Calculated properties

Calculations on the first transition state in the aqueous cleavage of the In-O bond of In(OH)2(H2O)-OZn(OH)(H2O)2 (a cluster model of an oxide of In, Ga, Zn or Sn, such as IGZO or ITO) by HF (3 further explicit waters, etchant at 1 mol/L, a path on which the metal first binds the new group; at this point: In-F forms) with ωB97M-V/SMD//B3LYP-D4 yield a Wiberg bond order between the central In and the leaving O of 0.39, an IAO atomic charge at the In centre of 1.59 e, a leaving-oxygen IAO charge of -0.98 e and a WBI of the forming In–F bond of 0.10.
With r2SCAN-D4//ωB97X-D3(BJ), we obtain for the gas-phase dissociative electron attachment e⁻ + Nb(NtBu)Cl3 → Nb(NtBu)Cl2 + Cl⁻ (remark: not checked against measurements) a thermodynamic threshold energy at 0 K of 1.10 eV.